Simulation summary

V2TlO4 (Pnma) by DFT (r2SCAN) → largest spin moment on one atom 1.870 μB
TaPbSe2 (P-6m2) by DFT (PBE) (remark: without LO-TO splitting) → highest zone-center phonon 269 cm-1
rock-salt VC (Fm-3m), +1.6% biaxial strain in the (001) plane, other dimensions held by DFT (PBEsol) → lowest optical phonon at the zone centre (negative if imaginary) 517.1 cm⁻¹
K6Mn2O5 (P42/mnm) by PBE+U → volume 22.1 Å³/atom
Fe2Zn2C (Cmcm) by DFT (PBE) → formation energy 0.07 eV/atom
TaZrC2 (P4/nmm) by DFT (r2SCAN) (remark: doubtful) → density of states within about 0.2 eV of the Fermi level 0.226 states/eV per atom
zincblende Si0.5Ge0.5 by WC → electron effective mass 0.27 m_e
Mn (Fm-3m), at 6 GPa by DFT (r2SCAN) → density of states within about 0.2 eV of the Fermi level 1.278 states/eV per atom, mean Fermi velocity 4.438 10⁵ m/s